First-principles data

## WSSe (P3̄m1, No. 164)
PBE+D3(BJ) results
lattice constant a: 3.216 Å
cell parameter along the c axis: 12.47 Å

## Ta2O5 (Pmmn)
GGA-PBEsol results
lattice constant a: 3.848 Å
cell parameter along the b axis: 13.00 Å
cell parameter along the c axis: 3.874 Å
mass density: 7.571 g/cc
mean distance to the closest neighbouring atom: 1.920 Å
minimum nearest-neighbour distance: 1.890 Å
measured: Ta2O5 (phase not stated): density = 8.02 g/cm³

## ordered In₀.₅Al₀.₅Sb (R3m, No. 160), point defect S(Sb) (next to 3 Al and 1 In), 1 in 14
GGA-PBE results
lattice constant a: 4.511 Å
cell parameter along the c axis: 22.38 Å
average nearest-neighbor distance at the 4-coordinate dopant site: 2.636 Å
per-atom volume change ΔV/V_0: -0.883 %

## platinum
GGA-PBE results
lattice constant a: 3.969 Å
measured: a = 3.92 Å (cubic)

## ordered In₀.₅Al₀.₅As₀.₅Sb₀.₅ (P3m1, No. 156), point defect Ge(Al) (site 3 of 3), 1 in 9
r²SCAN results
lattice constant a: 4.346 Å
cell parameter along the c axis: 21.30 Å
average nearest-neighbor distance at the 4-coordinate dopant site: 2.653 Å
per-atom volume change ΔV/V_0: 0.458 %

## InKTe₂ (I4/mcm, No. 140)
GGA-PBEsol results
lattice constant a: 8.561 Å
cell parameter along the c axis: 7.275 Å
mass density: 5.097 g/cc
mean distance to the closest neighbouring atom: 3.028 Å
average distance from In to its 4 nearest neighbors: 2.826 Å
measured: a = 8.52, c = 7.39 Å

## FeCrN₂ (P3m1, No. 156), point defect S(N) (next to 1 Cr and 3 Fe), 5.56% S
GGA-PBE results
lattice constant a: 3.050 Å
cell parameter along the c axis: 5.074 Å
average nearest-neighbor distance at the 4-coordinate dopant site: 2.291 Å
per-atom volume change ΔV/V_0: 1.646 %

## ordered BiSbS₁.₅Te₁.₅, point defect Sn(Bi) in a sheet, 1 in 4
GGA-PBEsol results
lattice constant a: 4.092 Å
cell parameter along the b axis: 7.093 Å
thickness between the outermost atoms: 7.206 Å
average nearest-neighbor distance at the 6-coordinate dopant site: 2.896 Å
areal strain based on area per atom: -0.588 %